Calculated properties

According to r2SCAN, orthorhombic Pd$_2$ThGd (Amm2) has an Im ε$_{inter}$ at ħω = 3 eV of 11 and an Im ε$_{inter}$ at ħω = 5 eV of 9.9. According to r2SCAN, NiPdPtZn (I-4m2) has an Im ε$_{inter}$ at ħω = 3 eV of 12 and an Im ε$_{inter}$ at ħω = 5 eV of 5.6.